First-principles data

When the aqueous cleavage of the Si-O bond of Si(OH)3-OB(OH)3⁻ (a cluster model of borosilicate glass) by HF with H3PO4 (3 extra explicit H2O, [preassociated etchant] = 1 M, associative alternative to the lowest-energy path found) is calculated with PBE0-D3(BJ)/SMD//B3LYP-D4 (remark: this method missed its lab check), the overall free-energy barrier ΔG‡ (25 °C, largest climb from the reactants or any earlier minimum) is 63.8 kJ mol⁻¹.
We ran LC-ωPBE-D3(BJ)/SMD//B3LYP-D4 on the aqueous cleavage of the Nb-N bond of NbO(OH)2-NHNbO(OH)2 (a cluster model of the oxidised surface of a nitride of Nb) by H3PO4 (3 further explicit waters, etchant at 1 mol/L, a path on which the metal first binds the new group) (remark: this method missed its lab check; the metal has fewer neighbors than in many solids, so may react far more easily than its film; the metal may hold too few waters; ωB97M-V's barriers on metals are below measured ones; forms with a further bridge, which can be much lower, were left out) and found that its overall free-energy barrier ΔG‡ (25 °C, largest climb from the reactants or any earlier minimum) is 36.1 kJ mol⁻¹ and its decadic logarithm of the Eyring–Polanyi rate per bond in s⁻¹ at 25 °C with etchant at 1 mol dm⁻³ is 6.5.
We ran ωB97M-V/C-PCM//B3LYP-D4 on the aqueous cleavage of the Zr-O bond of Zr(OH)F2-OZr(OH)3 (a cluster model of ZrO2) by H3PO4 (3 further explicit waters, etchant at 1 mol/L, a second alternative to the lowest path found, a path on which the metal first binds the new group) (remark: this method missed its lab check; the metal has fewer neighbors than in many solids, so may react far more easily than its film; the metal may hold too few waters; ωB97M-V's barriers on metals are below measured ones; forms with a further bridge, which can be much lower, were left out) and found that its overall free-energy barrier ΔG‡ (25 °C, largest climb from the reactants or any earlier minimum) is 84.4 kJ mol⁻¹.
We ran LC-ωPBE-D3(BJ)/SMD//B3LYP-D4 on water attack on cluster-modeled TiO2 (Ti(OH)3-OTi(OH)3) with Ti-O bond rupture in aqueous solution (neat H₂O, hydrolytic route, 4 added explicit H₂O) (remark: this method missed its lab check; the metal has fewer neighbors than in many solids, so may react far more easily than its film; the metal may hold too few waters; ωB97M-V's barriers on metals are below measured ones; forms with a further bridge, which can be much lower, were left out) and found that its overall free-energy barrier ΔG‡ (25 °C, largest climb from the reactants or any earlier minimum) is 38.2 kJ mol⁻¹ and its log₁₀(k_TST/s⁻¹) per bond (pure H₂O, 25 °C) is 6.1.
When the aqueous cleavage of the Si-N bond of SiCl(OH)2-NHSiH3 (a cluster model of nitride with leftover Cl) by HF2⁻ with NH4⁺ (3 extra explicit H2O, [preassociated etchant] = 1 M, associative mechanism) is calculated with PBE0-D3(BJ)/SMD//B3LYP-D4 (remark: this method missed its lab check; ωB97M-V's Si-N barriers are far below those from measured etch rates), the overall free-energy barrier ΔG‡ (25 °C, largest climb from the reactants or any earlier minimum) is 44.0 kJ mol⁻¹ and the log10(k_Eyring/s⁻¹) per bond at 25 °C with 1 mol/L pre-associated etchant is 5.1.
We ran ωB97M-V/SMD//B3LYP-D4 on Ge(OGeH3)(OH)2–OGeH3 + H3O⁺(aq) (Ge–O acid hydrolysis, GeO2 cluster model) (3 additional explicit H₂O, etchant at 1 mol L⁻¹, alternative pathway (associative) rather than the lowest found) (remark: this method missed its lab check; probably too high, as the hydronium must stay beside the bond) and found that its overall free-energy barrier ΔG‡ (25 °C, largest climb from the reactants or any earlier minimum) is 49.9 kJ mol⁻¹.
We ran LC-ωPBE-D3(BJ)/SMD//B3LYP-D4 on W–O bond cleavage in WO2(OH)-OWO2OH (WO3 cluster model) by HO2⁻ in aqueous solution with the anion's O–O bond left intact (pathway other than the lowest located, new ligand first coordinates at the metal center, 3 additional waters treated explicitly, 1 molar etchant) (remark: this method missed its lab check; the metal has fewer neighbors than in many solids, so may react far more easily than its film; the metal may hold too few waters; ωB97M-V's barriers on metals are below measured ones; forms with a further bridge, which can be much lower, were left out) and found that its overall free-energy barrier ΔG‡ (25 °C, largest climb from the reactants or any earlier minimum) is 52.3 kJ mol⁻¹.
We ran PBE0-D3(BJ)/SMD//B3LYP-D4 on Si(SiH3)3-H + F⁻ (aqueous Si-H cleavage, Si cluster model) (microsolvated by 6 extra waters, 1 mol/L etchant, associative route) (remark: this method missed its lab check) and found that its overall free-energy barrier ΔG‡ (25 °C, largest climb from the reactants or any earlier minimum) is 112.2 kJ mol⁻¹ and its decadic logarithm of the Eyring–Polanyi rate per bond in s⁻¹ at 25 °C with etchant at 1 mol dm⁻³ is -6.9.
When the wet-etch step in which H3PO4 in water breaks the Ta-O bond of the Ta2O5 cluster model TaO(OH)2-OTaO(OH)2 (pathway other than the lowest located, new ligand first coordinates at the metal center, 4 additional waters treated explicitly, 1 molar etchant) is calculated with ωB97M-V/SMD//B3LYP-D4 (remark: this method missed its lab check; the vibrations don't confirm a saddle; the metal has fewer neighbors than in many solids, so may react far more easily than its film; the metal may hold too few waters; ωB97M-V's barriers on metals are below measured ones; forms with a further bridge, which can be much lower, were left out), the overall free-energy barrier ΔG‡ (25 °C, largest climb from the reactants or any earlier minimum) is 63.9 kJ mol⁻¹.
We ran LC-ωPBE-D3(BJ)/SMD//B3LYP-D4 on oxidation of the Si-H bond of Si(SiH3)F2-H by H2O2 in NH3-containing aqueous solution, Si(SiH3)F2-H modelling Si (3 extra explicit H2O, preassociated etchant at 1 mol/L, multistep oxidation) (remark: this method missed its lab check) and found that its ΔG‡ at 25 °C (maximum rise in G from the reactants or any prior on- or off-path minimum) is 99.2 kJ mol⁻¹ and its log10(k_Eyring/s⁻¹) per bond at 25 °C with 1 mol/L pre-associated etchant is -4.6.
When the aqueous cleavage of the Ge-Ge bond of Ge(OH)-Ge at a corner of a ten-atom cage cut from germanium and capped with H, as on a (111) face (a cluster model of germanium) by F⁻ (3 further explicit waters, etchant at 1 mol/L, direct path with no adduct) is calculated with LC-ωPBE-D3(BJ)/SMD//B3LYP-D4 (remark: this method missed its lab check; ωB97M-V's barriers for Ge and SiGe are far above those from measured etch rates), the overall free-energy barrier ΔG‡ (25 °C, largest climb from the reactants or any earlier minimum) is 158.5 kJ mol⁻¹ and the decadic logarithm of the Eyring–Polanyi rate per bond in s⁻¹ at 25 °C with etchant at 1 mol dm⁻³ is -15.0.
When the cleavage of the Si–Si bond in the Si cluster model Si(SiH3)2F-SiH3 by aqueous NH2O⁻ (3 additional explicit H₂O, etchant at 1 mol L⁻¹, alternative pathway (associative) rather than the lowest found) is calculated with LC-ωPBE-D3(BJ)/SMD//B3LYP-D4 (remark: this method missed its lab check; rough, as a constrained structure stands in for a saddle), the overall free-energy barrier ΔG‡ (25 °C, largest climb from the reactants or any earlier minimum) is 99.2 kJ mol⁻¹.
We ran ωB97M-V/SMD//B3LYP-D4 on the aqueous cleavage of the Mo-O bond of MoO2(OH)-OMoO2OH (a cluster model of MoO3) by acetic acid (3 further explicit waters, etchant at 1 mol/L, a path on which the metal first binds the new group) (remark: this method missed its lab check; the metal has fewer neighbors than in many solids, so may react far more easily than its film; the metal may hold too few waters; ωB97M-V's barriers on metals are below measured ones; forms with a further bridge, which can be much lower, were left out) and found that its overall free-energy barrier ΔG‡ (25 °C, largest climb from the reactants or any earlier minimum) is 42.1 kJ mol⁻¹ and its decadic logarithm of the Eyring–Polanyi rate per bond in s⁻¹ at 25 °C with etchant at 1 mol dm⁻³ is 5.4.
We ran r2SCAN-D4/SMD//B3LYP-D4 on the aqueous cleavage of the Sn-O bond of Sn(CH3)(OH)2-OSn(OH)2CH3 (a cluster model of a tin-oxo resist) by Cl⁻ (3 further explicit waters, etchant at 1 mol/L, a path on which the metal first binds the new group) (remark: this method missed its lab check; the metal has fewer neighbors than in many solids, so may react far more easily than its film; the metal may hold too few waters; ωB97M-V's barriers on metals are below measured ones; forms with a further bridge, which can be much lower, were left out) and found that its overall free-energy barrier ΔG‡ (25 °C, largest climb from the reactants or any earlier minimum) is 28.0 kJ mol⁻¹ and its decadic logarithm of the Eyring–Polanyi rate per bond in s⁻¹ at 25 °C with etchant at 1 mol dm⁻³ is 7.9.
We ran ωB97M-V/SMD//B3LYP-D4 on H2O2 oxidation of the Ge–Ge linkage of Ge(OH)2F-GeH3 (a molecular model of germanium) in water (with 3 extra water molecules treated explicitly, 1 mol L⁻¹ etchant, oxidation via a multistep mechanism) (remark: this method missed its lab check; ωB97M-V's barriers for Ge and SiGe are far above those from measured etch rates) and found that its overall free-energy barrier ΔG‡ (25 °C, largest climb from the reactants or any earlier minimum) is 115.6 kJ mol⁻¹, its decadic logarithm of the Eyring–Polanyi rate per bond in s⁻¹ at 25 °C with etchant at 1 mol dm⁻³ is -7.5 and its log k_2 (Eyring, per bond, k_2 in M⁻¹ s⁻¹, 25 °C, infinite dilution) is -7.5.
When attack by two HF(aq) on the SiN_x model cluster Si(OH)2F-NHSiH3 with rupture of the Si–N bond (3 extra explicit H2O, [preassociated etchant] = 1 M, associative mechanism) is calculated with r2SCAN-D4/SMD//B3LYP-D4 (remark: this method missed its lab check; ωB97M-V's Si-N barriers are far below those from measured etch rates), the overall free-energy barrier ΔG‡ (25 °C, largest climb from the reactants or any earlier minimum) is 38.0 kJ mol⁻¹ and the log10(k_Eyring/s⁻¹) per bond at 25 °C with 1 mol/L pre-associated etchant is 6.1.
When the aqueous cleavage of the Si-Si bond of SiH(NH2)2-SiH3 (a cluster model of silicon-rich nitride) by F⁻ (3 further explicit waters, etchant at 1 mol/L, associative path) is calculated with LC-ωPBE-D3(BJ)/SMD//B3LYP-D4 (remark: this method missed its lab check), the overall free-energy barrier ΔG‡ (25 °C, largest climb from the reactants or any earlier minimum) is 76.8 kJ mol⁻¹ and the decadic logarithm of the Eyring–Polanyi rate per bond in s⁻¹ at 25 °C with etchant at 1 mol dm⁻³ is -0.7.
When the aqueous cleavage of the Ge-O bond of GeH(SiH3)2-OH (a cluster model of SiGe) by F⁻ (3 further explicit waters, etchant at 1 mol/L, associative path) is calculated with LC-ωPBE-D3(BJ)/SMD//B3LYP-D4 (remark: this method missed its lab check; rough, as its top isn't a saddle), the overall free-energy barrier ΔG‡ (25 °C, largest climb from the reactants or any earlier minimum) is 94.0 kJ mol⁻¹ and the decadic logarithm of the Eyring–Polanyi rate per bond in s⁻¹ at 25 °C with etchant at 1 mol dm⁻³ is -3.7.
We ran r2SCAN-D4/SMD//B3LYP-D4 on the aqueous cleavage of the Si-O bond of Si(C(CH3)3)(CH3)2-OSiH3 (a cluster model of a silylated oxide or low-k film) by water (direct mechanism in pure water, no adduct, 3 extra explicit H2O) (remark: this method missed its lab check) and found that its overall free-energy barrier ΔG‡ (25 °C, largest climb from the reactants or any earlier minimum) is 151.2 kJ mol⁻¹ and its log₁₀(k_TST/s⁻¹) per bond (pure H₂O, 25 °C) is -13.7.
When the hydrolytic cleavage of the Si-C bond in aqueous SiF3-CH3 (a cluster representing a low-k OSG dielectric) (6 additional explicit water molecules, pure water, associative mechanism) is calculated with LC-ωPBE-D3(BJ)/SMD//B3LYP-D4 (remark: this method missed its lab check), the overall free-energy barrier ΔG‡ (25 °C, largest climb from the reactants or any earlier minimum) is 140.8 kJ mol⁻¹ and the log₁₀(k_TST/s⁻¹) per bond (pure H₂O, 25 °C) is -11.9.
We ran r2SCAN-D4/SMD//B3LYP-D4 on the aqueous oxidation of the Si-Si bond of SiF3-SiH3 (a cluster model of silicon) by H2SO5 (3 further explicit waters, etchant at 1 mol/L, its parts already together, multistep oxidation) (remark: this method missed its lab check) and found that its overall free-energy barrier ΔG‡ (25 °C, largest climb from the reactants or any earlier minimum) is 48.1 kJ mol⁻¹ and its log10(k_Eyring/s⁻¹) per bond at 25 °C with 1 mol/L pre-associated etchant is 4.4.
When water attack on cluster-modeled SiCN (SiF3-N(CH3)SiH3) with Si-N bond rupture in aqueous solution (3 additional explicit water molecules, pure water, associative mechanism) is calculated with ωB97M-V/C-PCM//B3LYP-D4 (remark: this method missed its lab check; ωB97M-V's Si-N barriers are far below those from measured etch rates), the overall free-energy barrier ΔG‡ (25 °C, largest climb from the reactants or any earlier minimum) is 60.4 kJ mol⁻¹ and the log₁₀(k_TST/s⁻¹) per bond (pure H₂O, 25 °C) is 2.2.
When the aqueous cleavage of the Si-O bond of Si(OH)2-O in the ring Si(OH)2O(SiH2O)4 (a cluster model of SiO2) by two HF (3 extra explicit H2O, [preassociated etchant] = 1 M, associative mechanism) is calculated with PBE0-D3(BJ)/SMD//B3LYP-D4 (remark: this method missed its lab check), the overall free-energy barrier ΔG‡ (25 °C, largest climb from the reactants or any earlier minimum) is 54.0 kJ mol⁻¹ and the log10(k_Eyring/s⁻¹) per bond at 25 °C with 1 mol/L pre-associated etchant is 3.3.
We ran ωB97M-V/C-PCM//B3LYP-D4 on SiF3-SiH2CH3 + HF2⁻ in water, Si-Si bond cleavage (cluster model of C-doped silicon) (microsolvated by 3 extra waters, 1 mol/L etchant, associative route) (remark: this method missed its lab check) and found that its overall free-energy barrier ΔG‡ (25 °C, largest climb from the reactants or any earlier minimum) is 88.6 kJ mol⁻¹ and its decadic logarithm of the Eyring–Polanyi rate per bond in s⁻¹ at 25 °C with etchant at 1 mol dm⁻³ is -2.7.